| Formula | Space group | Functional | Birefringence Δn (n_e − n_o) |
|---|---|---|---|
| YScO2S | P4mm | DFT-PBEsol | -0.027 |